DFT results

Task: estimate the DFT-HSE06 result for a threefold-coordinated Si atom with one dangling bond and three O neighbours, near the interface between SiO2 and Si0.5Ge0.5(001) strained to the Si lattice (3.6 Å into the amorphous SiO2 from interface 2, total charge 0, reaction: Si• + NH3 → Si-NH2 + H) (remark: one path at one site in one model; the bonds that change differ from those named; an end point may not be fully relaxed; more than one step, with one saddle converged; not checked against measurements).
Answer: apparent activation energy relative to the separated neutral dangling bond and gas-phase NH3 0.17 eV